Relaxed structures from a DFT study of H2 adsorbed on amorphous HfO2 with 6.7 F per nm²

They can include metastable forms and reference structures, such as a clean host or a free molecule. Learned potentials proposed many of the starting structures, and made any amorphous part.

A slab (F8H8Hf28O55), relaxed in r2SCAN+rVV10 with the first 49 atoms held:
99
Lattice="11.0452 0 0 -0.3012 10.8186 0 0 0 30" pbc="T T F"
H 3.936 6.808 5
O 4.146 7.473 5.655
H 0.503 1.544 6.021
H 2.618 3.776 6.006
O 1.034 0.885 6.479
O 1.971 3.436 6.627
H 6.892 8.544 6.691
O 1.544 9.102 6.869
O 9.528 8.735 7.066
Hf 3.057 7.979 7.209
H 4.377 10.627 7.22
O 2.018 6.307 7.3
O 4.565 9.685 7.311
O 6.901 8.257 7.61
Hf -0.088 9.996 7.559
O 10.165 4.413 7.75
Hf 2.333 1.742 7.914
O 4.261 1.958 7.916
Hf 1.026 4.792 7.981
H 6.879 6.044 7.958
O 9.872 0.572 8.287
O 6.962 5.309 8.578
O 7.571 2.533 8.751
Hf 8.725 8.243 8.782
O 1.72 0.124 8.932
Hf 5.617 9.168 9.042
O 1.548 3.061 9.13
Hf 8.717 4.309 9.109
O 3.958 7.954 9.117
Hf 5.618 2.347 9.356
O 9.403 6.454 9.389
O 10.53 9.066 9.431
O 5.564 0.263 9.567
Hf 8.797 1.012 9.78
O 7.66 9.826 9.836
O 0.983 5.385 9.872
O 5.046 4.194 9.951
O 6.887 7.56 9.973
O 9.74 2.813 10.215
Hf 6.206 5.764 10.69
O 1.466 8.172 10.661
Hf 0.733 10.249 10.7
Hf -0.152 6.857 10.828
Hf 0.517 3.438 10.92
O 7.726 4.499 10.956
O 4.279 2.079 11.061
O 6.846 1.814 11.203
Hf 3.387 7.977 11.179
O 5.192 9.052 11.168
O 9.95 0.183 11.263
O 0.977 1.497 11.354
O 4.181 6.145 11.361
Hf 5.163 0.323 11.65
O 10.298 5.041 11.611
O 2.767 10.191 11.582
Hf 4.038 3.959 11.816
O 9.403 8.119 11.823
Hf 7.387 8.708 11.75
O 2.05 4.094 12.188
O 6.862 6.837 12.388
O 6.701 10.459 12.536
Hf 7.391 3.183 12.605
O 5.778 4.401 12.657
O 0.409 9.892 12.732
O 0.403 6.852 12.934
Hf 10.733 1.06 12.994
O 2.974 8.087 13.235
O 8.798 1.776 13.318
O -0.043 3.141 13.254
O 4.434 0.126 13.543
O 3.8 2.728 13.54
Hf 10.305 5.128 13.597
O 8.317 4.731 13.752
Hf 10.121 8.61 13.775
Hf 2.222 10.106 13.754
O 7.861 8.657 13.93
O 1.531 1.175 14.031
O 6.417 1.923 13.996
Hf 1.921 3.298 14.127
Hf 7.783 0.255 14.204
Hf 7.492 6.595 14.243
O 3.317 5.158 14.378
Hf 1.911 6.851 14.405
O 9.51 10.515 14.353
O 9.487 6.814 14.623
O 0.854 5.02 14.844
F 5.479 7.11 14.767
Hf 4.631 1.599 14.919
O 0.954 8.605 14.866
F 3.346 0.01 15.638
F 6.341 0.152 15.694
F 5.223 3.505 15.798
Hf 4.641 5.485 15.779
F 2.876 2.632 15.867
F 6.782 5.546 15.911
F 3.182 7.05 16.048
H 9.014 1.319 16.233
H 8.339 1.608 16.384
F 4.231 5.277 17.615
